Computed values

crystal  system  theory  remark  net Ir growth per cycle (100 °C) [atoms/nm²]  net Ir growth per cycle (200 °C) [atoms/nm²]  net Ir growth per cycle (300 °C) [atoms/nm²]
thermal ALD of Ir on Ir(211) using Ir(EtCp)(COD) and H2  doses: 10 Pa for 2 s then 100 Pa for 10 s, with 5 s purges, cod: 1,5-cyclooctadiene  a mean-field microkinetic model on rev-vdW-DF2 (worse than guessing on published processes)  this model missed its lab check; every site acts as a step edge in the model; the precursor already loosens a ligand as it lands; the model has no sink for the precursor's carbon, so any that stays limits growth; no growth of Ir, with solid C favoured; that may be false, as this functional puts deposition too far uphill  0.00  0.00  0.047